An In atom (neighbours O at 2.03, 2.11, 2.12, 2.28 and 2.32 Å; nearest metal Ga at 2.98 Å; 2.58 Å from the defect) at an O vacancy (charge +2; the missing O was bonded to 2 In and 2 Zn; nearest metals In at 2.0 Å, Zn at 2.5 Å, In at 2.6 Å, Zn at 3.1 Å and Zn at 3.3 Å) in InGaZnO$_4$ (amorphous, low density, 5.53 g/cm³) was studied in r2SCAN (remark: such values missed their lab check, which had only other elements; a learned potential made the glass; includes a lasting rearrangement of the glass), where its C_Q(¹¹⁵In) equals 453 MHz and its EFG asymmetry parameter η equals 0.07.